Task: estimate the PBEsol result for a Br-for-Te substitution in Zr6FeTe2 in P31m (1 in 6).
Answer: density of states within about 0.4 eV of the Fermi level 0.858 states/eV per atom